HSE06 run on Au3Ge2Si3P6 (space group I-43m), temperature: 300 finished: largest principal value of the lattice thermal conductivity tensor at room temperature (HSE06, phonon BTE) = 0.50 W/mK, κL,avg (300 K, isotopically pure, BTE, HSE06) = 0.52 W/mK, τ_4ph⁻¹/τ_tot⁻¹ for heat-carrying phonons at room temperature (HSE06, Boltzmann equation) = 18.0 %, phonon mean free path at 50% cumulative lattice thermal conductivity at room temperature (BTE, HSE06) = 1.6 nm, a-axis lattice thermal conductivity at room temperature (BTE, HSE06) = 0.50 W/mK, BTE-calculated LTC along the b axis at room temperature using HSE06 = 0.50 W/mK
HSE06 run on calcite-type magnesium carbonate, temperature: 300, grain: 20 finished: largest principal value of the lattice thermal conductivity tensor at room temperature (HSE06, phonon BTE) = 15.31 W/mK, κL,avg (300 K, isotopically pure, BTE, HSE06) = 15.57 W/mK, τ_4ph⁻¹/τ_tot⁻¹ for heat-carrying phonons at room temperature (HSE06, Boltzmann equation) = 13.9 %, phonon mean free path at 50% cumulative lattice thermal conductivity at room temperature (BTE, HSE06) = 18.6 nm, a-axis lattice thermal conductivity at room temperature (BTE, HSE06) = 15.31 W/mK, BTE-calculated LTC along the b axis at room temperature using HSE06 = 15.31 W/mK; vs lab value: thermal conductivity = 5.82 W/(m K) (magnesite, 298 K, natural)
HSE06 run on MnBi2O4 (space group P21/c), temperature: 300 (remark: without scattering by spins) finished: largest principal value of the lattice thermal conductivity tensor at room temperature (HSE06, phonon BTE) = 1.90 W/mK, κL,avg (300 K, isotopically pure, BTE, HSE06) = 1.38 W/mK, a-axis lattice thermal conductivity at room temperature (BTE, HSE06) = 1.65 W/mK, BTE-calculated LTC along the b axis at room temperature using HSE06 = 1.13 W/mK, lattice thermal conductivity along the c axis at room temperature (BTE, HSE06) = 1.41 W/mK
HSE06 run on NaAuO2 (space group Cmcm) finished: largest principal value of the lattice thermal conductivity tensor at room temperature (HSE06, phonon BTE) = 34.48 W/mK
HSE06 run on V2O3F (space group Pmma), temperature: 300 (remark: without scattering by spins) finished: largest principal value of the lattice thermal conductivity tensor at room temperature (HSE06, phonon BTE) = 31.46 W/mK, κL,avg (300 K, isotopically pure, BTE, HSE06) = 20.45 W/mK, a-axis lattice thermal conductivity at room temperature (BTE, HSE06) = 21.27 W/mK, BTE-calculated LTC along the b axis at room temperature using HSE06 = 31.46 W/mK, lattice thermal conductivity along the c axis at room temperature (BTE, HSE06) = 8.55 W/mK
HSE06 run on chromous fluoride (space group P21/c), temperature: 300 (remark: without scattering by spins) finished: largest principal value of the lattice thermal conductivity tensor at room temperature (HSE06, phonon BTE) = 9.75 W/mK, κL,avg (300 K, isotopically pure, BTE, HSE06) = 5.53 W/mK, a-axis lattice thermal conductivity at room temperature (BTE, HSE06) = 4.28 W/mK, BTE-calculated LTC along the b axis at room temperature using HSE06 = 4.83 W/mK, lattice thermal conductivity along the c axis at room temperature (BTE, HSE06) = 9.74 W/mK
HSE06 run on SnGa4O8 (space group C2/m) finished: largest principal value of the lattice thermal conductivity tensor at room temperature (HSE06, phonon BTE) = 19.51 W/mK
HSE06 run on weberite-type TaY3O7 (space group C2221) finished: largest principal value of the lattice thermal conductivity tensor at room temperature (HSE06, phonon BTE) = 3.60 W/mK
HSE06 run on MgRh2S4 (space group Fd-3m), temperature: 300 finished: largest principal value of the lattice thermal conductivity tensor at room temperature (HSE06, phonon BTE) = 31.12 W/mK, κL,avg (300 K, isotopically pure, BTE, HSE06) = 31.49 W/mK, τ_4ph⁻¹/τ_tot⁻¹ for heat-carrying phonons at room temperature (HSE06, Boltzmann equation) = 3.1 %, phonon mean free path at 50% cumulative lattice thermal conductivity at room temperature (BTE, HSE06) = 230.4 nm, a-axis lattice thermal conductivity at room temperature (BTE, HSE06) = 31.12 W/mK, BTE-calculated LTC along the b axis at room temperature using HSE06 = 31.12 W/mK
HSE06 run on VMgO2 (space group R-3m), temperature: 300 (remark: without scattering by spins) finished: largest principal value of the lattice thermal conductivity tensor at room temperature (HSE06, phonon BTE) = 38.09 W/mK, κL,avg (300 K, isotopically pure, BTE, HSE06) = 36.61 W/mK, a-axis lattice thermal conductivity at room temperature (BTE, HSE06) = 38.09 W/mK, BTE-calculated LTC along the b axis at room temperature using HSE06 = 38.09 W/mK, lattice thermal conductivity along the c axis at room temperature (BTE, HSE06) = 28.67 W/mK
HSE06 run on NiMgO2 (space group P4/mmm), temperature: 300 (remark: without scattering by spins) finished: largest principal value of the lattice thermal conductivity tensor at room temperature (HSE06, phonon BTE) = 44.24 W/mK, κL,avg (300 K, isotopically pure, BTE, HSE06) = 45.05 W/mK, a-axis lattice thermal conductivity at room temperature (BTE, HSE06) = 44.24 W/mK, BTE-calculated LTC along the b axis at room temperature using HSE06 = 44.24 W/mK, lattice thermal conductivity along the c axis at room temperature (BTE, HSE06) = 39.96 W/mK
HSE06 run on Al2CaSi2As2 (space group R-3m), temperature: 300 finished: largest principal value of the lattice thermal conductivity tensor at room temperature (HSE06, phonon BTE) = 20.39 W/mK, κL,avg (300 K, isotopically pure, BTE, HSE06) = 18.08 W/mK, τ_4ph⁻¹/τ_tot⁻¹ for heat-carrying phonons at room temperature (HSE06, Boltzmann equation) = 8.3 %, phonon mean free path at 50% cumulative lattice thermal conductivity at room temperature (BTE, HSE06) = 48.1 nm, a-axis lattice thermal conductivity at room temperature (BTE, HSE06) = 20.39 W/mK, BTE-calculated LTC along the b axis at room temperature using HSE06 = 20.39 W/mK